{"compound": "gallium(III) antimonide (GaSb)", "system": "2D sheet, bilayer, 180° twist, Sb on top of Sb", "method": "r2SCAN+D3(BJ)", "N(E) within ~0.2 eV of EF [states/eV per atom]": 0.392, "interlayer binding energy Eb of the two sheets [J m-2]": 0.351}
{"compound": "TiSe2", "system": "sheet, two layers, parallel, Se over Ti", "method": "optB88-vdW", "N(E) within ~0.2 eV of EF [states/eV per atom]": 0.285}
{"compound": "PbGeSe2Te", "system": "2D sheet, bilayer, 180° twist, Se on top of Se", "method": "DFT (LDA)", "N(E) within ~0.2 eV of EF [states/eV per atom]": 0.650}
{"compound": "GaCBr", "system": "2D sheet, 2L, θ = 180°, Br atop Ga", "method": "PBE+D3(BJ)+SOC", "remark": "doubtful", "N(E) within ~0.2 eV of EF [states/eV per atom]": 0.135}
{"compound": "vanadium(IV) sulfide (VS2)", "system": "2D sheet, bilayer, 0° twist, S atop V", "method": "DFT (LDA)", "N(E) within ~0.2 eV of EF [states/eV per atom]": 0.948, "largest local magnetic moment (spin contribution) [Bohr magnetons]": 0.002}
{"compound": "tantalum(IV) sulfide (TaS2)", "system": "2D sheet, bilayer, 180° twist, S above a hollow site", "method": "rev-vdW-DF2", "N(E) within ~0.2 eV of EF [states/eV per atom]": 0.753, "interlayer binding energy Eb of the two sheets [J m-2]": 0.424}
{"compound": "B2S2Te", "system": "2D sheet, untwisted bilayer, S over a subsurface S site of the other layer", "method": "PBE+D3(BJ)", "N(E) within ~0.2 eV of EF [states/eV per atom]": 0.298, "interlayer binding energy Eb of the two sheets [J m-2]": 0.417}
{"compound": "HfSTe", "system": "2D sheet, bilayer, 0° twist, S atop Te", "method": "LDA (VWN)", "N(E) within ~0.2 eV of EF [states/eV per atom]": 0.352}
{"compound": "tin ditelluride (SnTe2)", "system": "2D sheet, untwisted bilayer, Te over a subsurface Te site of the other layer", "method": "r2SCAN+D3(BJ)", "remark": "doubtful", "N(E) within ~0.2 eV of EF [states/eV per atom]": 0.388}
{"compound": "NbSe2", "system": "sheet, two layers, turned 180°, Se over Nb", "method": "DFT (LDA)", "N(E) within ~0.2 eV of EF [states/eV per atom]": 0.897}
{"compound": "chromium diselenide (CrSe2)", "system": "2D sheet, bilayer, 180° twist, Se on top of Se", "method": "rVV10", "N(E) within ~0.2 eV of EF [states/eV per atom]": 0.783, "spin polarization near EF [%]": 80.96, "largest local magnetic moment (spin contribution) [Bohr magnetons]": 2.354, "interlayer binding energy Eb of the two sheets [J m-2]": 0.331}
{"compound": "cobalt(IV) oxide (CoO2)", "system": "2D sheet", "method": "DFT (LDA)", "N(E) within ~0.2 eV of EF [states/eV per atom]": 0.796, "spin polarization near EF [%]": -59.95, "largest local magnetic moment (spin contribution) [Bohr magnetons]": 0.736}
{"compound": "InPN2", "system": "sheet, two layers, turned 180°, N over a hollow", "method": "PBE+D3(BJ)", "N(E) within ~0.2 eV of EF [states/eV per atom]": 0.222, "interlayer binding energy Eb of the two sheets [J m-2]": 0.359}
{"compound": "Ti2Te2P", "system": "2D sheet, two monolayers in the same orientation, tellurium above tellurium", "method": "LDA (VWN)", "N(E) within ~0.2 eV of EF [states/eV per atom]": 0.477}
{"compound": "zirconium(IV) telluride (ZrTe2)", "system": "2D sheet, untwisted bilayer, Te over a subsurface Te site of the other layer", "method": "optB88-vdW", "N(E) within ~0.2 eV of EF [states/eV per atom]": 0.300}
{"compound": "PtTe", "system": "2D sheet", "method": "DFT-r2SCAN", "N(E) within ~0.2 eV of EF [states/eV per atom]": 0.574}
{"compound": "iridium dioxide (IrO2)", "system": "2D sheet, untwisted bilayer, O over a subsurface O site of the other layer", "method": "rev-vdW-DF2", "N(E) within ~0.2 eV of EF [states/eV per atom]": 0.876, "interlayer binding energy Eb of the two sheets [J m-2]": 0.340}
{"compound": "CdSiSeTe2", "system": "sheet, two layers, turned 180°, Te over Te", "method": "rev-vdW-DF2", "remark": "doubtful", "N(E) within ~0.2 eV of EF [states/eV per atom]": 0.377}
{"compound": "vanadium(IV) telluride (VTe2)", "system": "2D sheet, 2L, θ = 180°, Te atop V", "method": "DFT (LDA)", "remark": "doubtful", "N(E) within ~0.2 eV of EF [states/eV per atom]": 0.757, "spin polarization near EF [%]": -8.13}
{"compound": "FeBr2", "system": "sheet, two layers, parallel, Br over Br", "method": "DFT (LDA)", "N(E) within ~0.2 eV of EF [states/eV per atom]": 1.240, "spin polarization near EF [%]": -100, "largest local magnetic moment (spin contribution) [Bohr magnetons]": 3.330}
{"compound": "TiSeTe", "system": "2D sheet, two monolayers in the same orientation, selenium above selenium", "method": "DFT (LDA)", "N(E) within ~0.2 eV of EF [states/eV per atom]": 0.433, "interlayer binding energy Eb of the two sheets [J m-2]": 0.275}
{"compound": "tantalum(IV) selenide (TaSe2)", "system": "2D sheet, untwisted bilayer, Se facing a hollow of the other layer", "method": "DFT-PBEsol", "N(E) within ~0.2 eV of EF [states/eV per atom]": 0.778}
{"compound": "SnSeTe", "system": "sheet, two layers, parallel, Te over Sn", "method": "revPBE+D3(BJ)", "N(E) within ~0.2 eV of EF [states/eV per atom]": 0.386, "interlayer binding energy Eb of the two sheets [J m-2]": 0.570}
{"compound": "NbS2", "system": "sheet", "method": "DFT (LDA)", "N(E) within ~0.2 eV of EF [states/eV per atom]": 0.853}